Calculated properties

In3CrO6 (space group R-3) was studied in r²SCAN, where its E(lowest collinear) − E(spin spiral) equals 0.0 meV per magnetic atom, its fraction of the spin-twist energy cost canceled by competing exchange interactions equals 0.00 %, its spin-spiral turn angle between the closest neighbors that turn, measured from collinear alignment equals 0.00 deg and its spin rotation per unit length along the spiral propagation direction equals 0 ° per nm. ZnSnAsP (space group Cc) was studied in r2SCAN+rVV10, where its rigidity modulus equals 39 GPa and its elastic modulus (E) equals 100 GPa.